Computed values

| Compound | Symmetry | System | measured | Theory | Remark | Result |
|---|---|---|---|---|---|---|
| Y3GeN3O2 | Fmm2 | - | - | revTPSS | - | me* 0.68 m₀ |
| HfZrTiTe6 | No. 156 | - | - | r²SCAN | - | near-Fermi-level density of states (DOS, window half-width ≈ 0.2 eV) 0.319 states/eV per atom |
| Sr2BiTaO6 | No. 25 | - | - | rVV10 | - | calculated energy band gap 1.68 eV |
| wurtzite BeO | No. 186 | (10-10)-plane biaxial strain: +2.4% | unstrained BeO (hexagonal, P63mc): a = 2.7, c = 4.384 Å; unstrained BeO (α, P63mc): density = 3.01 g/cm³ | PBEsol | - | lattice parameter c 4.483 Å; crystal density 2.908 g/cm^3; ⟨dNN⟩ 1.649 Å; shortest bond length from Be to its first coordination sphere 1.649 Å; longest Be bond length in the first coordination shell 1.688 Å; perpendicular strain ε⊥ along the (10-10) normal -1.124 % |
| ordered IrGe0.5Si0.5 | No. 31 | uniaxial strain ∥ [100]: -3%, transverse dimensions constant | - | PBEsol | - | ⟨dNN⟩ 2.437 Å; shortest bond length from Ge to its first coordination sphere 2.460 Å; longest Ge bond length in the first coordination shell 2.756 Å |
| Al2SnO5 | No. 62 | - | - | PBEsol | - | V/N 11.7 A^3/atom |
| cubic PbTiO3 | Pm-3m | - | PbTiO3 (P4mm): formation enthalpy = -1195 kJ/mol (298 K) | WC | doubtful: it includes the strain energy of another functional's geometry | ΔHf -2.38 eV/atom |
| LaYAlScO6 | No. 146 | - | - | PBEsol | - | ΔHf -3.33 eV/atom |
| La2NiAlO6 | P4/mmm | - | - | PBEsol | - | net magnetization 0.02 μB per atom |
| LaB12Pb | No. 123 | (001) in-plane biaxial strain of +2%, no out-of-plane cell relaxation | - | PET-MAD-S 1.6 (machine-learned potential) | - | energy relative to the unstrained structure 10.34 meV/atom; mean in-plane stress σ∥ (positive = tensile) 7.744 GPa |
| SnSi6Ge7 | R3 | +0.8% biaxial strain in the (0001) plane | - | PBEsol | - | a 10.61 Å; lattice parameter c 9.716 Å; crystal density 4.183 g/cm^3; ⟨dNN⟩ 2.424 Å; shortest bond length from Ge to its first coordination sphere 2.407 Å; longest Ge bond length in the first coordination shell 2.618 Å |
| ordered GaP0.25As0.25Sb0.5 | No. 156 | - | - | PET-MAD-S 1.6 (machine-learned potential) | without LO-TO splitting | maximum zone-center phonon frequency (no LO-TO splitting) 352 cm-1 |
| ZnSiN2 | No. 166 | - | - | GW (G0W0 from PBE) | - | calculated min. direct gap 4.035 eV |
| Nb2W2MoS10 | - | 2D slab | - | HSE06 | - | calculated energy band gap 0.00 eV |
| PbTi2HfO6 | No. 123 | - | - | PBE | - | near-Fermi-level density of states (DOS, window half-width ≈ 0.2 eV) 0.295 states/eV per atom |
| 2H-BaMnO3 | No. 194 | - | a = 5.7, c = 4.8 Å (BaNiO3 type, low-temperature form); BaMnO3 (β, hexagonal, P63/mmc): density = 6.07 g/cm³ (pycnometry) | PBEsol | not the ground state | a 5.654 Å; lattice parameter c 4.849 Å; crystal density 5.945 g/cm^3; ⟨dNN⟩ 2.085 Å |
| Sr2ZrNbO6 | No. 123 | - | - | WC | - | near-Fermi-level density of states (DOS, window half-width ≈ 0.2 eV) 0.252 states/eV per atom |
| NbWMo | No. 156 | pressure: 6 GPa | - | rSCAN | - | near-Fermi-level density of states (DOS, window half-width ≈ 0.2 eV) 0.462 states/eV per atom; mean Fermi speed 8.235 10⁵ m/s |
| wurtzite ZnTe | No. 186 | - | ZnTe (zincblende, F-43m): formation enthalpy = -120.5 kJ/mol (298 K) | r2SCAN+D3(BJ) | doubtful: it includes the strain energy of another functional's geometry | ΔHf -0.54 eV/atom |
| MnP-type NiSi | No. 62 | - | formation enthalpy = -89.6 kJ/mol, or -0.464 eV/atom (298 K) | LDA | - | ΔHf -0.60 eV/atom |
| GaS | - | 2D slab | - | PBE | - | ionization potential (IP) 6.28 eV |
| InN | - | (0001)-plane biaxial strain: +1.5% | - | GFN1-xTB (tight binding) | - | energy relative to the unstrained structure 3.202 meV/atom; mean in-plane stress σ∥ (positive = tensile) 1.938 GPa |
| ordered Cd0.5Hg0.5Se | No. 115 | (001)-plane biaxial strain: -0.5% | - | SevenNet-l3i5+D3(BJ) (machine-learned potential) | without LO-TO splitting | maximum zone-center phonon frequency (no LO-TO splitting) 182 cm-1 |
| pyrite-type PdSe2 | - | uniaxial [001] strain of +1.2% | - | rev-vdW-DF2 | - | near-Fermi-level density of states (DOS, window half-width ≈ 0.4 eV) 0.566 states/eV per atom; energy relative to the unstrained structure 0.284 meV/atom; stress along the uniaxial loading direction (positive for tension) 0.426 GPa |
| ScGe2GaTe5 | No. 156 | - | - | r2SCAN+rVV10 | - | electronic DOS g(EF) 0.391 states/eV per atom |
| ordered Ge0.4Si0.6C | No. 156 | - | - | GW (G0W0 from PBE) | - | calculated energy band gap 2.60 eV |
| ZrI4 | No. 13 | uniaxial strain ∥ [100]: +2.4%, transverse dimensions constant | - | PBE+D3(BJ) | - | energy relative to the unstrained structure 1.095 meV/atom; stress along the uniaxial loading direction (positive for tension) 0.415 GPa |
| ScAlO3 | No. 148 | - | - | PBE | doubtful: it includes the strain energy of another functional's geometry | ΔHf -3.17 eV/atom |
| RbBaCrO3 | No. 64 | - | - | PBE+U | - | maximum atom-resolved spin moment 2.980 μB |
| CoCl2 | - | 2D slab, +4% uniaxial strain along the shortest lattice vector | - | PBE | - | ⟨dNN⟩ 2.411 Å; thickness d from the bottommost to the topmost atom 2.619 Å; shortest bond length from Cl to its first coordination sphere 2.411 Å; longest Cl bond length in the first coordination shell 2.474 Å; in-plane transverse strain -1.606 % |
| ScGaN2 | P2/m | on the lattice of ScInN2 | - | r²SCAN | - | orientationally averaged effective hole mass (harmonic average) 0.769 m₀ |
| PdCuNiSn | No. 216 | pressure: 7.5 GPa | - | PBE | - | V/N 14.2 A^3/atom |